With RPBE on rescaled r²SCAN geometries, we obtain for interstitial Ar in Rh in Fm-3m (under 1 bar of Ar, if no compound forms) (remark: not checked against measurements; the small cell strains the interstitial, raising its energy) a log10 of the solubility in Ar atoms per host atom (100 °C) of -173.7, a log10 of the solubility in Ar atoms per host atom (400 °C) of -99.4 and a log10 of the solubility in Ar atoms per host atom (800 °C) of -65.0.

With r²SCAN+rVV10 on rescaled r²SCAN geometries, we obtain for Ar_i in Cu in Fm-3m, #225 (Ar kicks one Cu atom off its site and occupies it, Ar pressure of 1 bar, assuming no compound formation) (remark: not checked against measurements; the small cell strains the interstitial, raising its energy) a log10 of the solubility in Ar atoms per host atom (100 °C) of -132.2, a log10 of the solubility in Ar atoms per host atom (400 °C) of -75.7 and a log10 of the solubility in Ar atoms per host atom (800 °C) of -49.4.